DFT results

tetragonal Al3MgSr2Ge4 in P-4m2 by r2SCAN -> nearest-neighbour bond length d(Al–Ge) 2.55 angstrom, nearest-neighbour bond length d(Mg–Ge) 2.71 angstrom, nearest-neighbour bond length d(Sr–Ge) 3.34 angstrom